Simulation summary

- orthorhombic Ba3P4 [Fdd2, orthorhombic]: r2SCAN+rVV10 and r2SCAN average electronic dielectric constant 8.53